| compound | space group | system | theory | remark | result |
|---|---|---|---|---|---|
| oxygen vacancy near the interface of a HfO2/SiO2 bilayer on (001)-oriented Si0.75Ge0.25 strained to the lattice parameter of Si | - | 0.3 Å into the Si0.75Ge0.25 from interface 1, the upper (001) face of Si0.75Ge0.25 against SiO2, total charge 0, reaction: Si-Si + NH3 → Si-NH2 + H-Si | RPBE | one path at one site in one model; not checked against measurements | forward energy barrier 3.77 eV; reverse activation energy 1.23 eV; energy of the final state relative to the initial state 2.55 eV |
| reactant complex of the gas-phase oxidative addition Rh(acac) + SiH2Cl2 → Rh(SiH2Cl)(acac)Cl | - | triplet; acac: acetylacetonate | ωB97M-V//ωB97X-D3(BJ) | not checked against measurements; a ground state's spin is unsure | enthalpy relative to the separated reactants at 298 K -112.7 kJ mol⁻¹ |
| In adatom on free-standing graphene with a H-passivated six-atom pore (one ring missing), one H on each of the 6 rim atoms | - | - | HSE06+rVV10 on r2SCAN+rVV10 geometries | not checked against measurements | energy barrier for passing through the monolayer from the landing site 2.50 eV |
| an isolated pair of neutral P and Hf atoms | - | lowest electronic state found, relative to the separate atoms | scalar-relativistic r2SCAN | not checked against measurements | interaction potential at an internuclear distance of 0.6 Å 826.3 eV; interaction potential at an internuclear distance of 0.7 Å 485.4 eV; interaction potential at an internuclear distance of 0.8 Å 300.9 eV |
| amorphous mixed oxide of indium, gallium and zinc in the atomic proportions 1:3:2 | - | H atom (neighbours Zn at 1.64 Å (which has 3 O), Zn at 1.71 Å (2 O); nearest O at 2.62 and 2.63 Å) at an O vacancy holding one H (charge -1; as H on metal; the missing O was bonded to 1 In, 1 Ga and 1 Zn; nearest metals Zn at 1.5 Å, Ga at 1.6 Å, In at 2.4 Å, Ga at 3.1 Å and Zn at 3.3 Å) | r2SCAN | such values missed their lab check, which had only other elements; a learned potential made the glass; the structure isn't a minimum in HSE06; metals trap two of the electrons, and in HSE06 such forms are almost never as stable as charge +1 | electric quadrupole coupling constant C_Q of the ²H nucleus 0.088 MHz; ηQ 0.06 |
| surface-hydroxylated m-HfO2(-111) (2.3 OH_t and 2.3 OH_br per nm²) | - | C atom (in C4H10O3P; bonded to 2 H and 2 C; one of 2 alike) of reacted BuPO3H2 (split into C4H10O3P (on Hf) and H (on O)), adsorbate coverage of 0.76 per nm² | r2SCAN ΔSCF on r2SCAN+rVV10 geometries | not checked against measurements; other products may be lower | core-level C 1s binding-energy shift (relative to C bonded to 2 H and 2 C in gaseous BuPO3H2, 1.52 and 1.52 Å from its heavy neighbours) -0.23 eV; initial-state part of the C 1s shift (relative to C bonded to 2 H and 2 C in gaseous BuPO3H2, 1.52 and 1.52 Å from its heavy neighbours) 0.51 eV; final-state (screening) part of the C 1s shift (relative to C bonded to 2 H and 2 C in gaseous BuPO3H2, 1.52 and 1.52 Å from its heavy neighbours) -0.74 eV |
| amorphous InGaZnO4 of low density (5.24 g/cm³) | - | O atom (bonded to 3 In and 1 Ga; 2.50 Å from the defect) at interstitial H (charge -1; as H on metal; nearest metals Ga at 1.6 Å, Zn at 2.4 Å, Zn at 2.4 Å, Zn at 2.8 Å and In at 3.0 Å) | LAK on r2SCAN geometries | such values missed their lab check; a learned potential made the glass; usually not the lowest form at this charge | ¹⁷O QCC (C_Q) -1.36 MHz |
| Si(100)-p(2×2) (clean, buckled dimers) | - | C atom (bonded to 2 H, and to 2 Si of the surface) of intact adsorbed CH2, adsorbate coverage of 0.85 per nm² | r2SCAN ΔSCF on r2SCAN+rVV10 geometries | not checked against measurements | ΔEB(C 1s) relative to C bound to 4 H in CH4(g) -2.24 eV; initial-state contribution to the C 1s core-level shift relative to C bonded to 4 H in gas-phase CH4 1.55 eV; C 1s final-state shift (screening part only) vs. C bonded to 4 H in CH4(g) -3.79 eV |
| H elimination from cyclo[CH2CH2CHCHCH]* to give CpH* and H* on the N/Ti-terminated (100) facet of TiN | - | - | harmonic transition-state theory on rev-vdW-DF2 | this method missed its lab check on barriers | log10 kf(200 °C) in s⁻¹ 2.1; log10 kf(300 °C) in s⁻¹ 4.1; log10 kf(400 °C) in s⁻¹ 5.5; log10 kb (s⁻¹ per site, unit coverages) at 300 °C 9.8 |
| amorphous mixed oxide of indium, gallium and zinc in the atomic proportions 4:2:3 | - | O atom (bonded to 3 In and 1 Ga; 3.94 Å from the defect) (the lower in coupling of 2 such) at an O vacancy holding two H (charge +2; as one H on metal and a hydroxyl; the missing O was bonded to 4 In; nearest metals In at 2.1 Å, In at 2.3 Å, In at 2.6 Å, In at 2.6 Å and In at 3.3 Å) | LAK on r2SCAN geometries | such values missed their lab check; a learned potential made the glass | ¹⁷O QCC (C_Q) -1.72 MHz |
| polar orthorhombic (Pca21) ZrO2 with Mg on 3.12% of the cation sites and compensating vacancies on 1.56% of the O sites | - | clamped to the polar phase's (001) plane at +1% biaxial strain, in its own lowest orientation, one quasi-random Zr31MgO63 cell | r2SCAN | not checked against measurements | calculated electronic band gap (counting any defect levels) 4.08 eV |
| AlSb | #216 | Al-site Be, 1×10²⁰ cm⁻³ of defects in the -1 charge state, neglecting phonon-carrier scattering | PBEsol (partly with r2SCAN force constants) + T-matrix and Boltzmann transport | the same calculation in r2SCAN missed its lab check on dopants that give free carriers | average inverse relaxation time for phonon-defect scattering at 0.5 THz (mass term only) 0.0018 ns⁻¹; average inverse relaxation time for phonon-defect scattering at 1 THz (mass term only) 0.037 ns⁻¹; average inverse relaxation time for phonon-defect scattering at 1.5 THz (mass term only) 0.49 ns⁻¹; average inverse relaxation time for phonon-defect scattering at 2 THz (mass term only) 2.1 ns⁻¹; average inverse relaxation time for phonon-defect scattering at 3 THz (mass term only) 1.2 ns⁻¹ |
| the reaction CH3CC* → CH3C* + C* on Ru/Si-terminated CsCl-type RuSi(110) | - | - | r2SCAN+rVV10//rev-vdW-DF2 | the same calculation in rev-vdW-DF2 missed its lab check; a much lower path may exist | barrier height from the adsorbed reactant to the transition state 1.59 eV |
| Pt | Fm-3m | free-standing 0.44 nm diameter [100] nanowire, 4 atoms per repeat | PBEsol | this method missed its lab check on elements' work functions | work function Φ 5.05 eV |
| 180° ferroelectric domain wall lying in the (10-10) plane of wurtzite LiI | - | zigzag polarity-inversion boundary (IDB*), +3% strain along both axes perpendicular to the polar axis | HSE06 on r2SCAN+rVV10 geometries | not checked against measurements | wall energy 15 mJ/m²; areal energy barrier for rigid domain-wall motion by one step 38.6 mJ/m² |
| electron-impact dissociative attachment of VOCl2 gas forming VCl2 and O⁻ | - | - | ωB97M-V//ωB97X-D3(BJ) | not checked against measurements; unsure, as CCSD(T) disagrees | thermochemical threshold at 0 K 4.00 eV |
| bare RuAl(110) | - | N atom (bonded to 3 C, and to Ru of the surface) of intact adsorbed NMe3, coverage 1.00 per nm² | r2SCAN on r2SCAN+rVV10 geometries | - | atoms-in-molecules (AIM) charge on N in the ground state -1.07 e; final-state partial charge on N from Bader analysis, including the charge of the core hole -1.12 e; increase in the adsorbate's Bader electron population with the core hole (an overestimate of the charge transfer) 0.35 |
| 4H-SiC | P63mc | C on Si's site next to Ge on Si's site, 4H polytype, charge 0, Cs symmetry, local vibrational mode: the 3rd highest of 4, in a phonon gap | HSE06 at r2SCAN's lattice | its lab check passed, but had no case like this | harmonic frequency 720 1/cm |
| Ir | #225 | free-standing 0.77 nm thick (100) film, slab of 4 atomic layers, ordered Cl adlayer (6.7 atoms/nm²) on the top surface, 300 K, transport along [011] | r2SCAN | not checked against measurements | ballistic conductance per unit width at E − EF = -0.2 eV 15.0 G₀/nm; ballistic conductance per unit width at E − EF = -0.1 eV 14.1 G₀/nm; ballistic conductance per unit width at E − EF = +0.1 eV 12.7 G₀/nm; ballistic conductance per unit width at E − EF = +0.2 eV 10.9 G₀/nm |
| amorphous Ta2O5 substrate (OH density 4.7/nm²) after the Ru(tmm)(CO)3 precursor chemisorbs on O-H* without ligand loss to give O-Ru(CO)3(tmm·H)* | - | reaction Ru(CO)3(tmm·H)* + H2 → Ru(CO)2(tmm·H)(H2)* + CO, 1.27 nm² supercell | r2SCAN+rVV10 | not checked against measurements; one patch of a glass that a learned potential made; the slab has a lower form | ΔE, separated reactants → adsorbed products 0.76 eV; overall energy change of reaction from isolated reactants to isolated products 1.05 eV; desorption energy E_des of the gas-phase product 0.28 eV |
| SiOCH, modeled as methylated amorphous SiO2 with 2.8 Si-CH3 and 1.4 OH per nm² | - | reaction O-H* + HfCp2Me2 → O-Hf(C5H5)2Me* + CH4 (HfCp2Me2 = bis(cyclopentadienyl)dimethylhafnium), in-plane cell area 1.45 nm², pressure of the gas 10 Pa | transition-state theory on r2SCAN+rVV10 | this method missed its lab check on sticking probabilities; one patch of a glass that a learned potential made; the slab may have a lower form | common logarithm of the net per-site reaction rate in s⁻¹ at 150 °C, competition from other reactions ignored 0.7; common logarithm of the net per-site reaction rate in s⁻¹ at 250 °C, competition from other reactions ignored 0.0; common logarithm of the net per-site reaction rate in s⁻¹ at 350 °C, competition from other reactions ignored -0.5; common logarithm of the net per-site reaction rate in s⁻¹ at 450 °C, competition from other reactions ignored -0.8 |
| gas-phase dissociative electron attachment e⁻ + Al(nPr)Cl → AlCl⁻ + nPr | - | - | B2GP-PLYP-D3(BJ)//ωB97X-D3(BJ) | not checked against measurements | thermochemical threshold at 0 K 1.18 eV |
| the reaction TiCl4* + H* → TiCl3* + HCl* on Al-terminated γ-TiAl(110) | - | - | optB88-vdW//rev-vdW-DF2 | the same calculation in rev-vdW-DF2 missed its lab check | activation barrier with respect to the separately adsorbed reactants 2.32 eV |
| Ba/W co-doped tetragonal ZrO2 (P42/nmc) with 6.25% Ba and 6.25% W on the cation sites | - | σ = 0, single SQS configuration, Zr28Ba2W2O64 | r2SCAN+rVV10 | the tetragonal cell is distorted, and is tetragonal only on average | volume per cation 34.83 Å^3 |
| the gas-phase reaction W(NEt2)5 → WH(NEt2)4 + EtN=CHMe | - | - | PBE0-D3(BJ) | not checked against measurements | reaction enthalpy change, ΔH_rxn (298 K) 86.0 kJ mol⁻¹; reaction entropy change at 298 K, 1 bar 232 J/(mol K) |
| MoCl4(NH2)(g) dissociating to MoCl4(g) and NH2(g) | - | - | PBE0-D3(BJ)//ωB97X-D3(BJ) | not checked against measurements | bond strength (BDE, 0 K) 2.11 eV |
| monoclinic HfO2(010) between TiN(001) electrodes | - | O vacancy (4.2 Å into the monoclinic HfO2(010) from the electrode's outer plane; nearest its centre are O at 2.0 Å, Hf at 2.2 Å and O at 2.2 Å) in a stack | PBEsol on r2SCAN geometries | atoms' shifts narrowly missed their lab check; one small model of the interface; the stack has a lower, rebuilt form; atoms move off their sites | defect-induced initial-state O 1s CLS of a single atom at 2.0 Å from the centre of the defect 0.42 eV; defect-induced initial-state Hf 4f CLS of a single atom at 2.2 Å from the centre of the defect -0.08 eV; defect-induced initial-state O 1s CLS of a single atom at 2.2 Å from the centre of the defect 0.37 eV; defect-induced initial-state Hf 4f CLS of a single atom at 2.4 Å from the centre of the defect -0.12 eV; defect-induced initial-state O 1s CLS of a single atom at 2.5 Å from the centre of the defect -0.86 eV; defect-induced initial-state O 1s CLS of a single atom at 2.7 Å from the centre of the defect 0.04 eV |
| CpH adsorbed on bare Cu(111) | - | not dissociated, surface concentration 1.14E14 cm-2 | vdW-DF2 | the same calculation in r2SCAN+rVV10 missed its lab check | E_ads (negative for stable adsorption) -0.43 eV |
| an adlayer of CH3C on Si/Ti-terminated Ti5Si3(0001) | - | 1.44 nm² cell | r2SCAN+rVV10//rev-vdW-DF2 | not checked against measurements; run without spin, with rev-vdW-DF2's change with spin added | adlayer formation energy per adsorbate at 4.2/nm², with gaseous CH4 and H2 as reference states 1.33 eV |
| decomposition of adsorbed MoO(OH)Br2 to adsorbed MoO2Br2 and adsorbed H on the silicon-terminated (10-11) face of hexagonal MoSi2 | - | - | optB88-vdW//rev-vdW-DF2 | the same calculation in rev-vdW-DF2 missed its lab check | barrier height from the adsorbed reactant to the transition state 0.75 eV |
| initially clean GaN(10-10) with 6.1 adsorbed HF molecules per nm² | - | removal of one surface atom as NH3(g), 0.99 nm² surface cell | HSE06//r2SCAN+rVV10 | not checked against measurements; an upper bound | energy required for removal at the least strongly held site found, any ligands being taken from the surface 5.54 eV |
| electron-impact dissociative attachment of CHBrI gas forming CHBr and I⁻ | - | - | CCSD(T)//ωB97X-D3(BJ) | not checked against measurements; a ground state's spin is unsure; spin-contaminated | thermochemical threshold at 0 K -0.58 eV |